Simulation summary

tetragonal MgGa2GeN4 (I-42m), gap: HSE06, wavelength: 589, thickness: 500; r2SCAN with independent particles and HSE06's gap; spread of the onset of absorption between polarisations 0.06 eV; absorption coefficient at 589 nm 0.00 per μm; limiting solar efficiency of a film 500 nm thick 1.5 %; electronic permittivity by independent particles 4.76; Abbe number 23.8
Cd2ZnS3 (Imm2), gap: HSE06, wavelength: 589, thickness: 500; r2SCAN with independent particles and HSE06's gap; spread of the onset of absorption between polarisations 0.07 eV; absorption coefficient at 589 nm 0.00 per μm; limiting solar efficiency of a film 500 nm thick 13.6 %; electronic permittivity by independent particles 5.27
orthorhombic NaMnVO4 (Pnma), gap: HSE06, wavelength: 589, thickness: 500; r2SCAN+U with independent particles and HSE06's gap; spread of the onset of absorption between polarisations 0.02 eV; absorption coefficient at 589 nm 0.00 per μm; limiting solar efficiency of a film 500 nm thick 0.9 %; electronic permittivity by independent particles 4.15; Abbe number 15.4
triclinic BiO(CH4N2)(CH4PO3N2)(CH5PO3N2)2(OH)2 (P1), gap: HSE06, wavelength: 589, thickness: 500; r2SCAN with independent particles and HSE06's gap; spread of the onset of absorption between polarisations 0.33 eV; absorption coefficient at 589 nm 0.00 per μm; limiting solar efficiency of a film 500 nm thick 0.2 %; electronic permittivity by independent particles 2.87; Abbe number 25.1
Mg4Hg4Si8P15N (P1), gap: own, wavelength: 589, thickness: 500; r2SCAN with independent particles and r2SCANh's gap; spread of the onset of absorption between polarisations 0.07 eV; absorption coefficient at 589 nm 0.00 per μm; limiting solar efficiency of a film 500 nm thick 13.2 %; electronic permittivity by independent particles 9.13
Ag4HgGe2S7 (Cc), gap: HSE06, wavelength: 589, thickness: 500; r2SCAN with independent particles and HSE06's gap; spread of the onset of absorption between polarisations 0.10 eV; absorption coefficient at 589 nm 5.24 per μm; limiting solar efficiency of a film 500 nm thick 27.3 %; electronic permittivity by independent particles 6.58
orthorhombic LaAlS3 (Pnma), gap: HSE06, wavelength: 589, thickness: 500; r2SCAN+rVV10 with independent particles and HSE06's gap; spread of the onset of absorption between polarisations 0.05 eV; absorption coefficient at 589 nm 0.16 per μm; limiting solar efficiency of a film 500 nm thick 7.9 %; electronic permittivity by independent particles 7.13
CaFe2O4-type strontium indium oxide, gap: HSE06, wavelength: 589, thickness: 500; r2SCAN with independent particles and HSE06's gap; spread of the onset of absorption between polarisations 0.26 eV; absorption coefficient at 589 nm 0.00 per μm; limiting solar efficiency of a film 500 nm thick 0.4 %; electronic permittivity by independent particles 3.90; Abbe number 29.0
tetragonal Hg2GeSe4 (I-4), gap: HSE06, wavelength: 589, thickness: 500; r2SCAN+rVV10 with independent particles and HSE06's gap; spread of the onset of absorption between polarisations 0.08 eV; absorption coefficient at 589 nm 6.21 per μm; limiting solar efficiency of a film 500 nm thick 31.1 %; electronic permittivity by independent particles 9.01
m-lithium metazirconate, gap: HSE06, wavelength: 589, thickness: 500; r2SCAN with independent particles and HSE06's gap; spread of the onset of absorption between polarisations 0.05 eV; absorption coefficient at 589 nm 0.00 per μm; limiting solar efficiency of a film 500 nm thick 0.0 %; electronic permittivity by independent particles 3.68; Abbe number 41.9
orthorhombic HfSnS3 (Pnma), gap: HSE06, wavelength: 589, thickness: 500; r2SCAN+rVV10 with independent particles and HSE06's gap; spread of the onset of absorption between polarisations 0.66 eV; absorption coefficient at 589 nm 0.80 per μm; limiting solar efficiency of a film 500 nm thick 17.1 %; electronic permittivity by independent particles 8.22
triclinic Bi12FeTa3O28 (P1), gap: HSE06, wavelength: 589, thickness: 500; r2SCAN with independent particles and HSE06's gap; spread of the onset of absorption between polarisations 0.12 eV; absorption coefficient at 589 nm 6.12 per μm; limiting solar efficiency of a film 500 nm thick 28.7 %; electronic permittivity by independent particles 7.02
cubic ordered In0.75Ga0.25P (P-43m), gap: HSE06, wavelength: 589, thickness: 500; r2SCAN with independent particles and HSE06's gap; spread of the onset of absorption between polarisations 0.00 eV; absorption coefficient at 589 nm 4.12 per μm; limiting solar efficiency of a film 500 nm thick 28.5 %; electronic permittivity by independent particles 9.15